AlMe3 adsorbed on bare 4H-SiC(11-20), molecularly adsorbed at 0.93 per nm² | RPA@PBEsol//r²SCAN+rVV10 (remark: not checked against measurements; counts from the monomer, though the vapour can be largely dimers) | adsorbate binding energy Eb (more negative = stronger binding) -2.90 eV
AlEt3 adsorbed on Si(111), with one H on each top Si atom, molecularly adsorbed at 0.87 per nm² | r²SCAN+rVV10 | net QTAIM charge of the adsorbate -0.01 e | vacuum level shift upon adsorption 0.20 eV
Ru(0001) (clean surface), reaction [C2H3O2]* + AlMe3 → Me* + [C2H3O2]AlMe2* (AlMe3 = trimethylaluminium) at a full inhibitor layer of acetic acid (bound by AcOH → C2H3O2* + ½ H2; 7.6 per nm²), less one molecule per cell,, 1.57 nm² of surface per supercell | r²SCAN+rVV10 (remark: not checked against measurements; a higher saddle may lie on the way; an unconfirmed saddle) | transition-state energy relative to the separated reactants -0.07 eV | activation barrier relative to the adsorbed state 0.62 eV
free pair of neutral lutetium and thallium atoms, head-on approach along the lowest potential curve found, at the stated c.m. energy | scalar-relativistic ωB97M-V (remark: not checked against measurements) | distance of closest approach at 300 eV 1.014 angstrom | distance of closest approach at 1000 eV 0.773 angstrom | distance of closest approach at 3000 eV 0.585 angstrom
quartz (SiO2) in P3_221, Si-site Zr, charge -1, spin 1/2, about C2 symmetry, nucleus: O with 2 Si at 1.61 to 1.62 Å, 3.52 Å from the atom with the most spin, mean of 2 alike | HSE06 (remark: a lower, rearranged state exists) | PAW-sphere p spin population of the atom 0.002 electrons
gaseous ZnMe2(PMe3), name: dimethyl(trimethylphosphine)zinc | binary-encounter-Bethe (BEB) theory on Hartree-Fock orbitals with an ωB97M-V threshold (remark: not checked against measurements) | total electron-impact ionization cross section at 10 eV 0.729 Å² | total electron-impact ionization cross section at 12 eV 1.53 Å² | total electron-impact ionization cross section at 15 eV 3.51 Å² | total electron-impact ionization cross section at 20 eV 8.15 Å² | total electron-impact ionization cross section at 30 eV 14.9 Å² | total electron-impact ionization cross section at 50 eV 20.4 Å²
a-In–Ga–Zn–O with cation ratio In:Ga:Zn = 1:1:4, O atom (bonded to 1 In and 3 Zn; 3.13 Å from the defect) at an O vacancy holding one H (charge +1; as H on metal; the missing O was bonded to 1 In, 1 Ga and 2 Zn; nearest metals Ga at 1.9 Å, Zn at 2.0 Å, In at 2.5 Å, Zn at 2.6 Å and Zn at 3.3 Å) | LAK on r²SCAN geometries (remark: such values missed their lab check; a learned potential made the glass; the sign means little, as η is near 1) | ¹⁷O QCC (C_Q) 2.97 MHz
the reaction Ti(CH3)2Cp2(g) + 3 Al(CH3)3(g) + 13/2 H2(g) → Al3Ti(s) + 2 CpH(g) + 11 CH4(g) | CCSD(T) with measured sublimation enthalpies and rev-vdW-DF2's formation energy of the solid | enthalpy of reaction at 298 K -6.05 eV
aqueous-phase scission of the tungsten–oxygen bond in WO2(OH)-OWO2OH (a molecular model for WO3) by the OH⁻ ion, 2 additional explicit water molecules, 1 M etchant, hydrolysis | ωB97M-V/C-PCM//B3LYP-D4 (remark: this method missed its lab check; the metal has fewer neighbors than in many solids, so may react far more easily than its film; the metal may hold too few waters; ωB97M-V's barriers on metals are below measured ones; forms with a further bridge, which can be much lower, were left out) | activation free energy at 25 °C (largest rise from the reactants or any earlier minimum) 0.0 kJ/mol | log10 of the pseudo-first-order Eyring rate constant per bond in s⁻¹ at 25 °C and 1 mol/L etchant 12.8
Sc5Ge3 in P6_3/mcm, r²SCAN geometry | r²SCAN + Boltzmann transport with a constant mean free path (remark: this method missed its lab check) | apparent carrier concentration from the magnitude of the mean Hall coefficient at 295 K 0.994 ×10²² cm⁻³ | μ_Hall/ℓ (T = 295 K, MFP ℓ in nm) 1.78 cm²/(V s)
gas-phase dissociation GeMeCl⁻ → GeCl⁻ + CH3 | ωB97M-V//ωB97X-D3(BJ) (remark: not checked against measurements) | dissociation energy at 0 K 2.46 eV
vacancy-compensated Ba-doped HfO2 (monoclinic, P21/c) with 6.25% Ba on cation sites and 3.12% vacancies on O sites, in-plane lattice fixed to the polar phase's (001) plane at 0% biaxial strain, most stable orientation of this phase, one Hf30Ba2O62 special quasirandom structure | r²SCAN+rVV10 | Ba effective coordination number 6.0 | mean bond length around Ba 2.568 angstrom | Hf effective coordination number 6.4 | mean bond length around Hf 2.118 angstrom | O effective coordination number 3.2 | mean bond length around O 2.123 angstrom
the reactant complex of the gas-phase abstraction TaF5 + CH3 → TaF4 + CH3F, doublet | ωB97M-V//ωB97X-D3(BJ) (remark: not checked against measurements; strong spin-orbit coupling is left out) | enthalpy minus the summed enthalpies of the isolated reactants, all at 298 K -25.9 kJ/mol
layered hexagonal (held flat) Al0.75Sc0.25N with Gd on 16.7% of the cation sites, stress-free, one quasi-random Al28Sc12Gd8N48 cell | HSE06 on r²SCAN+rVV10 geometries (remark: not checked against measurements; 4f levels left out) | VBM relative to wurtzite, aligned at the anions 1.06 eV | shift of the conduction band minimum from its wurtzite-phase value, referenced to the anions -0.67 eV
a-In–Ga–Zn–O with cation ratio In:Ga:Zn = 1:1:2, O atom (bonded to 4 Zn; 2.58 Å from the defect) at an O vacancy holding two H (charge 0; as two H on metals; the missing O was bonded to 2 In and 2 Zn; nearest metals Zn at 2.1 Å, Zn at 2.2 Å, In at 2.2 Å, In at 2.5 Å and Zn at 3.5 Å) | HSE06 on r²SCAN geometries (remark: such values missed their lab check; a learned potential made the glass) | ¹⁷O QCC (C_Q) -2.60 MHz
(0001)-oriented GaN whose top Ga sites are 75% OH-covered and otherwise H2O-covered, etch step *Ga + *OH + HCl(g) → *Ga-Cl + H2O(g) (HCl turning OH into H2O), periodic surface cell, 1.05 nm² in area | ωB97M-V//r²SCAN+rVV10 (remark: not checked against measurements; a better way to the gas may need less; other bonds change too; the polar slab has an unscreened field; the surface is metastable, as it has a lower form) | energy of the desorbed gaseous product relative to its adsorbed state 0.33 eV